Calculated properties

Compound & System & Functional & Remark & E_form from 0.5 rutile-type TiO₂ + 0.5 rutile-type SnO₂ [meV per formula unit] \\
\hline
periodic (110) heterostructure of rutile-structured TiO₂ and SnO₂ & 1:1 cation layers per repeat, no external stress & PBEsol & not checked against measurements & 89.5 \\